DFT results

| Crystal | Symmetry | Method | Remark | Bulk modulus B [GPa] | expt. |
|---|---|---|---|---|---|
| PbHfO3 | R3c | PET-OMAD-S (machine-learned potential) | - | 121 | PbHfO3 (orthorhombic perovskite, Pbam): bulk modulus = 142 GPa |
| Ba₂EuCaMg₂ | I4/mmm | MACE-MPA-0 (machine-learned potential) | not the ground state | 16 | - |
| AgAuNi₁₀ | C2/m | DFT-PBEsol | - | 209 | - |
| VPtAl₂ | P4/mmm | DFT-PBEsol | - | 178 | - |
| In₂PAs | P2₁/m | DFT-r2SCAN | - | 56 | - |
| PbSiS₂Se₂ | C2 | PET-OMat-S (machine-learned potential) | - | 11 | - |
| Li₆Cl₂IBr₃ | P1 | PET-OMAD-S (machine-learned potential) | - | 21 | - |
| ScSn₂TaO₆ | Amm2 | PET-MAD-S 1.6+D3(BJ) (machine-learned potential) | - | 107 | - |
| SnSi₃O₈ | Cmmm | DFT-r2SCAN | - | 279 | - |
| MgTa₂C | R3̄m | DFT-PBEsol | - | 147 | - |
| CaPdGa2Pb | I4mm | DFT-PBEsol | - | 62 | - |
| KNaAl₂Si₂ | P4mm | MACE-MPA-0 (machine-learned potential) | - | 34 | - |
| LiBa₂AgBi₂ | P6̄m2 | DFT-PBEsol | - | 35 | - |
| Rb₂LaScS₄ | P3̄m1 | PET-MAD-S 1.6 (machine-learned potential) | - | 44 | - |
| Na₂TiO₃ | Imm2 | DFT-PBEsol | - | 66 | - |
| Zr₃AgZn₂ | P4/mmm | DFT-r2SCAN | doubtful: it relaxed to a cell whose proportions differ from the given one's by over 8% | 113 | - |
| TiCu₅ | Cmmm | DFT-PBEsol | - | 159 | - |
| SnPtS₄ | P2/m | DFT-r2SCAN | - | 93 | - |
| Li₆H₅F | C2/m | DFT-PBEsol | - | 42 | - |
| Y2RhGe | Amm2 | DFT-PBEsol | - | 93 | - |
| PdIn₂ | P4/mmm | SevenNet-l3i5 (machine-learned potential) | - | 63 | - |
| LiAgPb₂Br₆ | R3 | DFT-PBEsol | - | 25 | - |
| Ga2AlAsN2 | P3m1 | DFT-PBEsol | - | 116 | - |
| Hg4S2SeTe | P-4m2 | DFT-PBEsol | - | 52 | - |